Calculated properties

1. CaY2HfAs4 (space group P2/m, No. 10), tantalum at the hafnium position, 1 in 4: vdW-DF2 (remark: doubtful: it includes the strain energy of another functional's geometry) ΔE_sub 1.98 eV
2. Cs2MgI4 (space group I4/mmm), (100) surface, 11.6 Å film: HSE06 mean NN distance 3.163 Å, slab thickness between the outermost nuclei 9.550 Å, shortest interatomic distance 2.827 Å
3. ZrAg4, (110)-oriented slab, about 14 Å thick ({210} on the underlying cubic axes): LDA DOS within ~0.2 eV of EF 0.419 states/eV per atom
4. Ni7As2Te (space group I4/mmm, No. 139): PBEsol (remark: without LO-TO splitting) highest Γ-point phonon frequency 290 cm^-1
5. Co3Ni (space group P-6m2, No. 187): r2SCAN theoretical energy band gap 0.00 eV
6. Ca2PtAs2 (space group C2/m, No. 12), (110) surface, 7.9 Å film: LDA DOS within ~0.2 eV of EF 0.499 states/eV per atom
7. ordered GaP0.6As0.4 (space group Imm2, No. 44): MACE-MPA-0 (machine-learned potential) lowest optical phonon frequency at Γ (imaginary shown as negative) 70.97 cm^-1
8. Sc5Ru4Rh (space group P4/mmm, No. 123), (110) surface, 9.0 Å film: HISS DOS within ~0.2 eV of EF 0.481 states/eV per atom